DFT results

## CaMn2Sb2 (P21/m), on the lattice of CaMn2Bi2
DFT-PBEsol results
mean nearest-neighbor separation: 2.807 Å
mean first-shell distance at the Sb site: 2.868 Å

## AlBNAs (R3m), -2% biaxial strain in the (11-20) plane
revM11 results
calculated smallest direct gap: 6.474 eV

## Na₂ZnSnSTe₃ (Cm)
r2SCAN+SOC results
remark: doubtful: it includes the strain energy of another functional's geometry
ΔE_f: -0.7 eV per atom

## BaCaTe2 (P4/mmm)
PET-OMat-S+D3(BJ) (machine-learned potential) results
volume per atom: 38 Å³ per atom

## RuRhPtAl₃ (Amm2)
r2SCAN+SOC results
density of states N(E) averaged over approximately E_F ± 0.2 eV: 0.205 states/eV per atom

## L12 Ni3Ge (Pm-3m)
rVV10 results
remark: doubtful: the average over energy may be far from the value at the Fermi level itself, and can even change the other way
density of states N(E) averaged over approximately E_F ± 0.2 eV: 0.639 states/eV per atom

## Au₂InAlS₂Se₂ (C2), (010) plane strained biaxially by -3%
SevenNet-l3i5 (machine-learned potential) results
strain energy per atom: 9.710 meV per atom
avg. in-plane stress (+ = tension): -2.125 GPa

## Cu₃Sc₃SiSe₈ (P-4), (001) plane strained biaxially by -3.6%
DFT-PBEsol results
strain energy per atom: 4.782 meV per atom
avg. in-plane stress (+ = tension): -0.939 GPa

## Al2PSb (P3m1)
DFT-HSE06 results
calculated E_g: 0.9 eV

## MgLaPd2 (P4/mmm)
DFT-PBEsol results
remark: without LO-TO splitting
ω_max(Γ): 260 cm^-1

## Ba₂ZnH₆ (P-3m1), (0001) plane strained biaxially by +1.2%
DFT-PBEsol results
volume per atom: 13 Å³ per atom

## Sn₂Si₃ (Imm2), under an applied pressure of 6 GPa
DFT-r2SCAN results
remark: without LO-TO splitting
ω_max(Γ): 484 cm^-1